Within PET-MAD-S 1.6+D3(BJ) (machine-learned potential), the HgMgSe2(100) surface (Pna2_1, No. 33) (film thickness 7.4 Å) is found to have an E_surf of 0.42 J/m^2. The (100) surface of Sn5Se5S (C2/m) (12.2 Å film) was studied in HSE (remark: doubtful: it includes the strain energy of another functional's geometry), where its E_surf equals 0.41 J/m^2. Within PET-OMAD-S (machine-learned potential), the (010) surface of WRh2 (Pnma) (8.7 Å film) is found to have an E_surf of 2.57 J/m^2. the In3Pt2La3(10-10) surface (P-62m, No. 189) (film thickness 6.7 Å) was studied in GGA-PBEsol, where its E_surf equals 1.20 J/m^2. the AgNiPt2(110) surface (P4/mmm, No. 123) (film thickness 5.8 Å) was studied in GGA-PBEsol, where its E_surf equals 2.06 J/m^2. the ZnHf2C(001) surface (Cmcm, No. 63) (film thickness 6.7 Å) was studied in vdW-DF3-opt1 (remark: doubtful: it includes the strain energy of another functional's geometry), where its E_surf equals 1.97 J/m^2. the NiIr4Y5(101) surface (P4/mmm, No. 123) (film thickness 9.8 Å) was studied in SevenNet-0 (machine-learned potential), where its E_surf equals 1.51 J/m^2. the ZnMgSe2(100) surface (Pmn2_1, No. 31) (film thickness 6.1 Å) was studied in DFT-LDA (remark: doubtful: it includes the strain energy of another functional's geometry), where its E_surf equals 0.56 J/m^2. Within GGA-PBEsol, the BiIrTh(110) surface (F-43m, No. 216) (film thickness 12.0 Å) is found to have an E_surf of 1.14 J/m^2. the Sb5Se8(001) surface (F-43m, No. 216) (film thickness 11.7 Å) was studied in GGA-PBEsol, where its E_surf equals 0.14 J/m^2. the Rb4SSe(101) surface (P4/mmm, No. 123) (film thickness 9.0 Å) was studied in r²SCAN+D3(BJ), where its E_surf equals 0.23 J/m^2. Within GGA-PBEsol, the AlAg2Ba(10-10) surface (R-3m, No. 166) (film thickness 7.9 Å) is found to have an E_surf of 0.93 J/m^2. the silver aluminum sulfide(100) surface (Pna2_1, No. 33) (film thickness 16.4 Å) was studied in optB88-vdW (remark: doubtful: it includes the strain energy of another functional's geometry), where its E_surf equals 0.65 J/m^2. the NiZrSi(001) surface (I4/mmm, No. 139) (film thickness 19.4 Å) was studied in rMS-RPBEl, where its E_surf equals 1.79 J/m^2. Within optB88-vdW, the MnTaTi2(110) surface (P4/mmm, No. 123) (film thickness 12.6 Å) (remark: doubtful: it includes the strain energy of another functional's geometry) is found to have an E_surf of 2.29 J/m^2. Within r²SCAN+rVV10, the Mn3NaO6(010) surface (C2/m, No. 12) (film thickness 16.9 Å) (remark: doubtful: it includes the strain energy of another functional's geometry) is found to have an E_surf of 1.12 J/m^2.